Within r2SCAN+rVV10, a film of SrO(100) on orthorhombic CsPbBr3(010) is found to have a work of separation of 0.579 J/m², a shortest distance across the interface of 2.24 angstrom and a potential step due to the interface dipole of -1.69 eV.
a film of Cu(111) on MgPd(110), coincidence cell 3 was studied in r2SCAN+rVV10, where its work of separation equals 2.88 J/m², its shortest distance across the interface equals 2.58 angstrom and its V_CPD equals 0.724 eV.